Computed values

crystal, system, functional, remark, result
SiF2I adsorbed on Si-terminated ZrSi2(021) (axes c < a < b), -, rev-vdW-DF2, this method missed its lab check, "reaction energy of formation from gaseous HF, SiH4, HI and H2 -4.19 eV"
CHC adsorbed on Al/Ir-terminated IrAl(110), -, RPBE//rev-vdW-DF2, the same calculation in rev-vdW-DF2 missed its lab check, formation energy referenced to gas-phase CH4 and H2 3.54 eV
CHC adsorbed on Rh(111) already carrying 4.0 CH3C adsorbates per square nanometre, 1.01 nm² cell, RPBE//rev-vdW-DF2, the same calculation in rev-vdW-DF2 missed its lab check on clean surfaces, "formation energy referenced to gas-phase CH4 and H2 3.46 eV; E_ads − E_ads(clean surface), positive if weaker 0.25 eV"
Cp adsorbed on Ru(0001), -, RPBE//rev-vdW-DF2, the same calculation in rev-vdW-DF2 missed its lab check, formation energy referenced to gas-phase CH4 and H2 5.51 eV
V_O in a-Ga-Zn-O (Ga:Zn = 1:2), "mean over sites, Fermi level at the conduction band minimum, against ½O2", HISS, a learned potential made the glass; not checked against measurements, energy of formation for charge state +2 5.24 eV; energy of formation for charge state 0 4.08 eV
H interstitial near the HfO2–Si(001) interface, "0.9 Å into the Si from interface 1, the upper (001) face of Si against HfO2, bonded to 1 O at charge +1, bonded to 1 Si at charge -1, Fermi level at the VBM of Si, against H2 molecules", HISS, one site in one model; its depth differs with its charge; not checked against measurements, formation energy for a defect charge of +1 -0.32 eV
CHCHCC adsorbed on the Co/Si-terminated CoSi2(110) surface, -, optB88-vdW//rev-vdW-DF2, the same calculation in rev-vdW-DF2 missed its lab check, formation energy referenced to gas-phase CH4 and H2 5.47 eV
NiCp adsorbed on Al/Ni-terminated NiAl(110) precovered with 0.6 Ni(Cp) per nm², 1.64 nm² cell, r²SCAN+rVV10//rev-vdW-DF2, the same calculation in rev-vdW-DF2 missed its lab check on clean surfaces, formation energy E_f with respect to solid nickel and gaseous CH4 and H2 5.68 eV
CH2N adsorbed on Mo(111), -, RPBE//rev-vdW-DF2, the same calculation in rev-vdW-DF2 missed its lab check, "reaction energy to form it from the gases CH4, NH3 and H2 1.14 eV"
O interstitial in 2:1:3 (In:Ga:Zn) amorphous In-Ga-Zn oxide, "at a site where it rests at charge 0 as a peroxide ion, with O bonded to Zn at 1.90 Å, Zn at 2.05 Å, and O bonded to Zn at 2.08 Å, Zn at 2.12 Å, In at 2.14 Å, Fermi level at the conduction band minimum, against ½O2", HSE06 (relaxed in HSE06), "a learned potential made the glass; not checked against measurements, and a related check on crystals missed; one site in one model", energy of formation for charge state 0 0.85 eV; energy of formation for charge state -1 0.02 eV; energy of formation for charge state -2 -1.17 eV
a-InGaZnO4 with interstitial F, "at a site where it rests at charge -1 as a fluoride ion, with F bonded to In at 2.12 Å, Zn at 2.23 Å, In at 2.28 Å, Fermi level at the conduction band minimum, against ½F2", HSE06, a learned potential made the glass; not checked against measurements; one site in one model; includes a lasting rearrangement of the glass, energy of formation for charge state -1 -3.26 eV
Ni(tmeda)Cl adsorbed on Ni(111), tmeda: tetramethylethylenediamine, r²SCAN+rVV10//rev-vdW-DF2, "the same calculation in rev-vdW-DF2 missed its lab check; some starts fell apart, so it may be short-lived", formation energy w.r.t. Ni(s) + CH4(g) + NH3(g) + HCl(g) + H2(g) 3.30 eV
CCHCCHCO/Co(0001), -, optB88-vdW//rev-vdW-DF2, the same calculation in rev-vdW-DF2 missed its lab check, "reaction energy to form it from the gases CH4, H2O and H2 6.29 eV"
an O vacancy near the interface of amorphous Al2O3 on amorphous InGaZnO4, "6.4 Å into the amorphous InGaZnO4 from interface 1, at a site bonded to 2 In + 2 Zn, Fermi level at the VBM of amorphous InGaZnO4, against O2 molecules", HISS, one site in one model; not checked against measurements, formation energy for a defect charge of +1 0.63 eV; formation energy for a defect charge of 0 3.50 eV
F interstitial in 3:1:1 (In:Ga:Zn) amorphous In-Ga-Zn oxide, "at a site where it rests at charge -1 as a fluoride ion, with F bonded to In at 2.23 Å, In at 2.24 Å, Fermi level at the conduction band minimum, against ½F2", HSE06, a learned potential made the glass; not checked against measurements; one site in one model, energy of formation for charge state -1 -2.61 eV
an interstitial N2 molecule in amorphous In-Ga oxide (In:Ga = 1:2), "at a site beside a void where it rests at charge 0 as an N2 molecule, with N bonded to In at 2.62 Å, and N bonded to no metal, Fermi level at the conduction band minimum, against N2 gas", HSE06 (relaxed in HSE06), a learned potential made the glass; not checked against measurements; without dispersion; one site in one model, energy of formation for charge state 0 2.11 eV